DFT results

Within DFT (r2SCAN), Al<sub>7</sub>Ir in Cmmm, #65 is found to have a bulk modulus of 129 GPa.
AlTaIn<sub>2</sub>B<sub>8</sub> in P6/mmm, #191 was studied in DFT (PBEsol), where its D(E) averaged from about 0.4 eV below to about 0.4 eV above E<sub>F</sub> equals 0.271 states/eV per atom.
Within MACE-MPA-0 (machine-learned potential), Zr4GaSi in I422 (remark: without LO-TO splitting) is found to have an ω<sub>max</sub>(Γ) of 226 cm^-1.
Within hybrid DFT (HSE06), TiSi<sub>3</sub>C<sub>4</sub> in Amm2, #38 (+1% biaxial strain in the (001) plane) is found to have a calculated minimum vertical band gap of 2.608 eV.
AlAu<sub>3</sub> in R-3m, #166 was studied in r²SCAN+SOC, where its D(E) averaged from about 0.2 eV below to about 0.2 eV above E<sub>F</sub> equals 0.266 states/eV per atom.
HgCl<sub>3</sub> in C2, #5 was studied in DFT (PBEsol), where its lowest ω<sub>opt</sub>(Γ) (< 0 if imaginary) equals -37.46 cm^-1, its average high-frequency dielectric constant equals 3.602 and its isotropically averaged refractive index n(λ → ∞) equals 1.898.
ordered Cs<sub>0.5</sub>Rb<sub>0.5</sub>SnBr<sub>3</sub> in R32, #155 was studied in DFT (PBEsol) (remark: doubtful: the cell and its end members may not have kept one structure), where its ΔH<sub>mix</sub> relative to CsSnBr<sub>3</sub> (R-3c) and RbSnBr<sub>3</sub> (R-3c) equals 1.037 meV per atom.
Within DFT (PBEsol), L12 HfPt3 in Pm-3m (-1.5% biaxial strain in the (001) plane) is found to have a D(E) averaged from about 0.2 eV below to about 0.2 eV above E<sub>F</sub> of 0.068 states/eV per atom, a strain energy of 9.409 meV per atom and a mean in-plane stress (negative in compression) of -6.510 GPa.